Simulation summary

Bi$_{2}$Te$_{3}$ (bismuth telluride) (space group P$\bar{3}$1c) was studied in optB86b-vdW, where its formation energy equals -0.2 eV atom⁻¹. When Bi2Te3 (R-3m) is measured, the formation enthalpy is -78.24 kJ/mol (298 K).

Within r2SCAN+rVV10, In$_{4}$N$_{9}$W$_{6}$ (space group P$\bar{6}$m2) is found to have a formation energy of -0.5 eV atom⁻¹.

AlSc (space group Pm$\bar{3}$m) was studied in DFT-PBEsol, where its formation energy equals -0.4 eV atom⁻¹.

Within r2SCAN+rVV10, Bi$_{3}$InTe$_{6}$ (space group R3m) is found to have a formation energy of -0.3 eV atom⁻¹.

SiP (silicon phosphide) (space group P6$_{3}$/mmc) was studied in DFT-HSE06, where its formation energy equals -0.2 eV atom⁻¹. When SiP (Cmc21) is measured, the formation enthalpy is -15 kcal/mol, or -0.325 eV/atom.

Within DFT-r2SCAN, MgO$_{6}$Ra$_{2}$W (space group Fm$\bar{3}$m) is found to have a formation energy of -2.9 eV atom⁻¹.

Within DFT-r2SCAN, Ag8V7MoF48 (space group C2/m) is found to have a formation energy of -2.5 eV atom⁻¹.

Within DFT-r2SCAN, Li$_{12}$Mg$_{5}$S$_{15}$Zn$_{4}$ (space group Imm2) is found to have a formation energy of -1.4 eV atom⁻¹.

SrRu2O4 (space group P21/m) was studied in DFT-r2SCAN, where its formation energy equals -1.6 eV atom⁻¹.

Ni5AlGe (space group P4/mmm) was studied in DFT-r2SCAN, where its formation energy equals -0.3 eV atom⁻¹.

Within DFT-r2SCAN, NiS$_{8}$V$_{4}$ (space group C2/m) is found to have a formation energy of -1.0 eV atom⁻¹.

Within DFT-r2SCAN, FeMnO$_{4}$Y (space group P4$_{1}$22) is found to have a formation energy of -2.5 eV atom⁻¹.

Within DFT-PBEsol, C49 titanium disilicide is found to have a formation energy of -0.7 eV atom⁻¹. Experimentally, TiSi2 (Fddd) has a formation enthalpy of -42.9 kcal/mol, or -0.62 eV/atom (298 K).

Within DFT-r2SCAN, WReBe4 (space group P63mc) is found to have a formation energy of -0.4 eV atom⁻¹.

NdNi₄Si (space group Cmmm) was studied in DFT-r2SCAN, where its formation energy equals -0.5 eV atom⁻¹.

Within r2SCAN+rVV10, P$_{2}$Te$_{3}$Zr$_{4}$ (space group P$\bar{3}$m1) is found to have a formation energy of -1.3 eV atom⁻¹.